{"formula": "Br1 Ca1 Cs1 I2", "sg": "Pmmm", "case": "under biaxial strain of -2% in the (001) plane", "xc": "LDA", "energy relative to the unstrained cell [meV/atom]": 5.293, "mean in-plane stress, positive in tension [GPa]": -1.166}
{"formula": "altaite (lead monotelluride)", "xc": "PBE", "energy of formation [eV per atom]": -0.40, "lab value": "formation enthalpy = -68 kJ/mol (cubic)"}